DFT results

According to ωB97M-V/SMD//B3LYP-D4, the intermediate in the aqueous cleavage of the Zn-Te bond of Zn(OH)(H2O)2-TeH (a cluster model of ZnTe) by HF (3 further explicit waters, etchant at 1 mol/L, a path on which the metal first binds the new group; at this point: with the bond whole and a new group other than water on the metal) has a WBI of the Zn–Te bond to the leaving group of 0.46, a central Zn atomic charge (IAO) of 1.43 e, an IAO charge on the leaving Te of -0.66 e and a Wiberg index of the Zn–F bond just formed of 0.12.